pristine Ru(0001), HfCl4 adsorbed on a full inhibitor layer of iodoethane (bound by EtI → C2H4* + I* + ½ H2; 2.5 per nm²), A = 1.57 nm² per cell by r2SCAN+rVV10 (remark: the inhibitors move aside, over an unknown barrier) → shortest distance from the molecule's Cl to the surface's Ru 2.45 Å, shortest distance from the molecule's Hf to the surface's Ru 2.96 Å, height of the precursor's Hf above the undisturbed layer's top heavy atom 0.5 Å, net Bader charge of the adsorbed molecule -0.29 e